pristine AlN(101̄0), surface N atom (bonded to 3 Al, and to Si of the adsorbate; 0.1 Å above the adsorbate-free surface's top heavy atom) beside reacted SiF4 (split into F3Si (on Al and N) and F (on Al)), at a coverage of 1.08/nm²
functional: r2SCAN+rVV10
remark: other products may be lower
shortest bond length N-Al: 1.94 Å
longest bond length N-Al: 1.96 Å
bond length N-Si (to the adsorbate): 1.68 Å